DFT results

Formula	Symmetry	System	Functional	Remark	Result
Co<sub>5</sub>Ag<sub>3</sub>	P1	Cd substituting for Ag (next to 6 Ag and 6 Co), 1 out of 12	HSE06	doubtful: the cells may be in different spin or electronic states, so their differences needn't come from the stated change	density of states within about 0.4 eV of the Fermi level 0.265 states/eV per atom; spin polarisation near the Fermi level -17.67 %; net spin moment of the cell 39.75 μB; largest spin moment on one atom 2.226 μB
LaMoO<sub>4</sub>	C2/c	(010) face, 11.4 Å thick film	r2SCAN	-	largest spin moment on one atom 1.149 μB
Ti<sub>5</sub>CuSb<sub>2</sub>	C2/c	Li substituting for Cu, 1 out of 4	r2SCAN	-	lattice constant a 11.61 Å; lattice constant b 10.41 Å; lattice constant c 5.133 Å; mean distance from the doped site to its 10 nearest neighbours 2.701 Å; change in volume per atom 0.440 %
ScFeAl<sub>2</sub>	P4/mmm	(110) face, 8.3 Å thick film	r2SCAN+rVV10	-	surface energy 1.68 J/m2
Mg<sub>2</sub>Cd<sub>3</sub>S<sub>3</sub>Se<sub>2</sub>	Imm2	(100) face, 4.2 Å thick film	HSE06	-	mean distance to the nearest neighbour 2.439 Å; distance between the film's outermost nuclei 3.607 Å; shortest distance between two atoms 2.358 Å
Mg4IrRh3	R-3m	-	HSE06	-	density of states within about 0.4 eV of the Fermi level 0.369 states/eV per atom
B2 PdCu	Pm-3m	Cr substituting for Cu, 1 in 16	PBEsol	-	substitution energy 0.09 eV
TiTa<sub>2</sub>NbC<sub>4</sub>	R3m	neutral antisite Ti on the Ta sublattice (site 2 of 2), 32-atom supercell, referenced to the pure elements	LAK	doubtful: it includes the strain energy of another functional's geometry	defect formation energy -1.02 eV
Li<sub>4</sub>SrBi<sub>2</sub>	R-3m	neutral Bi vacancy defect, simulation box of 49 atoms	r2SCAN	-	mean outward shift of the defect site's first shell of neighbours 0.009 Å; largest shift of a host atom 0.243 Å
Ta2WMo6	C2/m	-	OFR2	doubtful: it includes the strain energy of another functional's geometry	energy of formation -0.09 eV/atom
Zr5Sc3Pb8	Cm	-	PBEsol	-	energy of formation -0.24 eV/atom
Co<sub>2</sub>Ge<sub>3</sub>Sn	Aem2	-	r2SCAN	-	density 8.219 g/cm³; mean distance to the nearest neighbour 2.482 Å; lattice constant a 5.768 Å; lattice constant b 10.99 Å; lattice constant c 5.793 Å; mean distance from Sn to its 11 nearest neighbours 2.831 Å
ε-Fe<sub>5</sub>Al<sub>8</sub>	-	Ti substituting for Fe (12-fold site), 1 out of 10	LDA	-	substitution energy 0.38 eV
Ti<sub>2</sub>CF<sub>2</sub>	-	sheet	MS1	-	work function 4.49 eV
Y6RhZn5	Cmmm	(010) surface, 14.8 Å film	HSE06	doubtful: it includes the strain energy of another functional's geometry	surface energy 1.18 J/m2
YAg<sub>5</sub>	F-43m	Zn substituting for Ag (6-fold site), 1 out of 20	PBEsol	-	substitution energy -0.40 eV